First-principles data

Q: What does PBE0-D3(BJ) give for the gas-phase reaction Rh(EtCp)(C2H4)2 → Rh(C2H4)2 + EtCp?
A: The shortest Rh-C bond length to the leaving ligand in the reactant is 2.195 Å, the d_max(Rh-C) to the leaving ligand in the reactant is 2.280 Å, the summed Wiberg-Mayer bond order to the departing ligand is 1.10, the Bader charge of the leaving ligand in the reactant is -0.20 e and the unrelaxed electronic dissociation energy is 424 kJ/mol.

Q: What does PBE0-D3(BJ) give for the gas-phase reaction RhCp(C4H6) → Rh(C4H6) + Cp (C4H6: butadiene)?
A: The shortest Rh-C bond length to the leaving ligand in the reactant is 2.192 Å, the d_max(Rh-C) to the leaving ligand in the reactant is 2.263 Å, the summed Wiberg-Mayer bond order to the departing ligand is 1.18, the Bader charge of the leaving ligand in the reactant is -0.24 e and the unrelaxed electronic dissociation energy is 484 kJ/mol.